Simulation summary

## K6BaBr8 (space group Fm-3m)
DFT-HSE06 results
calculated E$_{g}$^dir: 5.76 eV

## γ-GeTe (space group Pnma)
HSE06+D3 results
calculated E$_{g}$^dir: 0.73 eV
calculated E$_{g}$^SOC: 0.34 eV
theoretical density: 6.13 g/cc
decomposition energy (negative if stable): 8 meV/atom
experimental value: GeTe (R3m): density 6.2 g/cm³ (approximate); GeTe (amorphous): optical gap 0.7 eV (298 K, Tauc extrapolation, optical absorption)

## Cd2SeS (space group P3m1)
HSE06+D3 results
calculated E$_{g}$^dir: 1.78 eV
calculated E$_{g}$^SOC: 1.67 eV
theoretical density: 5.34 g/cc
decomposition energy (negative if stable): 8 meV/atom

## orthorhombic Ca$_{2}$BiO$_{2}$(AsO$_{4}$) (space group Cmc2$_{1}$)
r2SCANh results
calculated E$_{g}$^dir: 4.56 eV
theoretical density: 5.22 g/cc
decomposition energy (negative if stable): -26 meV/atom

## monoclinic Hg$_{6}$Si$_{2}$O$_{7}$ (space group C2/m)
DFT-HSE06 results
calculated E$_{g}$^dir: 2.61 eV

## HgGaSbTe (space group R3m)
DFT-HSE06 results
calculated E$_{g}$^dir: 0.15 eV
calculated E$_{g}$^SOC: 0.00 eV
theoretical density: 6.76 g/cc
decomposition energy (negative if stable): 11 meV/atom

## rhombohedral Mg$_{4}$Se$_{3}$S (space group R3m)
DFT-HSE06 results
calculated E$_{g}$^dir: 3.69 eV
calculated E$_{g}$^SOC: 3.55 eV

## orthorhombic Rb$_{2}$SrNb$_{2}$O$_{7}$ (space group Fmm2)
DFT-HSE06 results
calculated E$_{g}$^dir: 3.82 eV

## ruarsite (RuAsS) (space group P21/c)
DFT-HSE06 results
calculated E$_{g}$^dir: 1.94 eV
calculated E$_{g}$^SOC: 1.56 eV
experimental value: optical gap 1.2 eV (arsenopyrite type, 298 K, approximate, diffuse reflectance)

## orthorhombic LaAsS (space group Pnma)
DFT-HSE06 results
calculated E$_{g}$^dir: 0.62 eV

## triclinic Sr$_{3}$Ge$_{2}$B$_{6}$O$_{16}$ (space group P$\bar{1}$)
DFT-HSE06 results
calculated E$_{g}$^dir: 6.74 eV

## zinc-blende gallium monophosphide
DFT-HSE06 results
calculated E$_{g}$^dir: 2.79 eV
experimental value: smallest direct gap 2.78 eV (zincblende, 300 K, at zone centre)

## tetragonal SrCa$_{4}$Au$_{2}$O$_{8}$ (space group I4/mmm)
DFT-HSE06 results
calculated E$_{g}$^dir: 2.98 eV
calculated E$_{g}$^SOC: 2.93 eV

## tetragonal CaCdSi$_{2}$P$_{4}$ (space group I$\bar{4}$)
DFT-HSE06 results
calculated E$_{g}$^dir: 1.58 eV
calculated E$_{g}$^SOC: 1.58 eV

## 2H-WS2 (space group P63/mmc)
r2SCAN+rVV10 results
calculated E$_{g}$^dir: 1.90 eV
experimental value: smallest direct gap 2.0 eV (300 K, A exciton transition energy, exciton binding not added)

## tetragonal HgCdSe$_{2}$ (space group P$\bar{4}$2$_{1}$m)
r2SCAN+rVV10 results
calculated E$_{g}$^dir: 0.92 eV
calculated E$_{g}$^SOC: 0.85 eV

## orthorhombic CuCdVO$_{4}$ (space group Cmcm)
r2SCANh results
calculated E$_{g}$^dir: 2.13 eV
theoretical density: 5.55 g/cc
decomposition energy (negative if stable): 24 meV/atom

## orthorhombic LiCaAs (space group Pnma)
DFT-HSE06 results
calculated E$_{g}$^dir: 1.80 eV
calculated E$_{g}$^SOC: 1.73 eV

## monoclinic GdRuO$_{4}$ (space group C2/c)
DFT-HSE06 results
calculated E$_{g}$^dir: 2.25 eV

## tetragonal Sr$_{2}$ZnN$_{2}$ (space group I4/mmm)
DFT-HSE06 results
calculated E$_{g}$^dir: 1.67 eV
calculated E$_{g}$^SOC: 1.64 eV

## chalcopyrite cadmium germanium diarsenide
r2SCAN+rVV10 results
calculated E$_{g}$^dir: 0.16 eV
experimental value: band gap 0.53 eV

## Bi4Ta2O11 (space group P-1)
DFT-HSE06 results
calculated E$_{g}$^dir: 4.08 eV

## monoclinic KAgHfTe$_{3}$ (space group P2$_{1}$/m)
DFT-HSE06 results
calculated E$_{g}$^dir: 0.72 eV

## InCu₂BTe₄ (space group I4̄)
DFT-HSE06 results
calculated E$_{g}$^dir: 1.67 eV